NiWO4 (space group P2/c) (no spin) was studied in PBEsol+U (remark: doubtful: it includes the strain energy of another functional's geometry), where its ΔE relative to the ferromagnetic (FM) start equals 2025 meV per Ni atom.